DFT results

| formula | symmetry | functional | calculated minimum direct band gap [eV] |
|---|---|---|---|
| Li5Mn3O8 | C2/m | r2SCAN+U+rVV10 | 1.01 |
| BaCuF4 | Cmc21, orthorhombic | DFT-HSE06 | 4.51 |